DFT results

near-interface oxygen vacancy in a-Al<sub>2</sub>O<sub>3</sub>/a-SiO<sub>2</sub>, d<sub>int</sub> = 1.2 Å (in a-Al<sub>2</sub>O<sub>3</sub>, from interface #1); TASK (remark: one site in one model; a metastable level in HSE06; includes a wider rearrangement of the stack; the same calculation in HSE06 missed its lab check); E<sub>t</sub> − E<sub>v</sub> (+1/0), a-Al<sub>2</sub>O<sub>3</sub>: 3.59 eV